HSE06 gives a Cu_Si center in silicon (Si) (charge 0, spin 1/2, about Cs symmetry, nucleus: Si with 4 Si at 2.35 to 2.36 Å, 3.86 Å from the atom with the most spin, mean of 2 alike) (remark: not the lowest state that a search found; not HSE06's ground state; may be spin-contaminated; sensitive to the k-mesh; the isotropic part lacks core polarization) a ²⁹Si A-tensor principal component of least magnitude of -9.33 MHz, a median-magnitude eigenvalue of A(²⁹Si) of -9.83 MHz and a largest-magnitude principal component of A(²⁹Si) of -22.6 MHz.

HSE06 predicts that P on C's site next to a vacancy of C in 4H-SiC (space group P63mc) (4H polytype, charge 0, spin 1/2, on the hexagonal site of C and the quasi-cubic site of C, about Cs symmetry, nucleus: Si with 2 C at 1.95 Å, 1 P at 2.26 Å and 1 Si at 2.37 Å, 2.83 Å from the atom with the most spin) (remark: this charge is never the stable one; the isotropic part lacks core polarization) has a ²⁹Si A-tensor principal component of least magnitude of -0.44 MHz, a median-magnitude eigenvalue of A(²⁹Si) of 10.5 MHz and a largest-magnitude principal component of A(²⁹Si) of 13.0 MHz.

HSE06 predicts that As_Si-H_i in alpha-quartz silica (space group P3221) (charge -1, spin 1/2, about C1 symmetry, nucleus: Si with 4 O at 1.58 to 1.63 Å, 2.94 Å from the atom with the most spin) (remark: this charge is never the stable one; the isotropic part lacks core polarization) has a ²⁹Si A-tensor principal component of least magnitude of -21.1 MHz, a median-magnitude eigenvalue of A(²⁹Si) of -21.7 MHz and a largest-magnitude principal component of A(²⁹Si) of -27.0 MHz.